DFT results

PtIn2 (space group Fm-3m) (+3% shear strain between [110] and [001]) was studied in N12 (remark: without LO-TO splitting), where its highest zone-center phonon equals 140 cm⁻¹.
Within HSE06, ordered Mg0.8Zn0.2Se (space group I4/m) (remark: without LO-TO splitting) is found to have a highest zone-center phonon of 235 cm⁻¹.
Within PBEsol, In2Al2AsSb3 (space group R3m) (on the lattice of In2Al2PSb3) (remark: without LO-TO splitting) is found to have a highest zone-center phonon of 348 cm⁻¹.
cubic SnTe (-1.5% uniaxial strain along [001]) was studied in PBEsol (remark: without LO-TO splitting), where its highest zone-center phonon equals 49 cm⁻¹. Measurements on unstrained SnTe (rock salt, Fm-3m) find a zone-centre TO phonon of 3.2 meV (4 K).
Within MACE-MPA-0 (machine-learned potential), CdInAsS (space group R3m) (remark: without LO-TO splitting) is found to have a highest zone-center phonon of 260 cm⁻¹.
Ti4Fe (space group I4/m) (+1.6% biaxial strain in the (001) plane) was studied in HSEsol (remark: without LO-TO splitting), where its highest zone-center phonon equals 303 cm⁻¹.
Al3As2Sb (space group I-4m2) (at 2 GPa) was studied in r2SCAN (remark: without LO-TO splitting), where its highest zone-center phonon equals 385 cm⁻¹.
Within PBEsol, TlHBr (space group Immm) (remark: without LO-TO splitting) is found to have a highest zone-center phonon of 4164 cm⁻¹.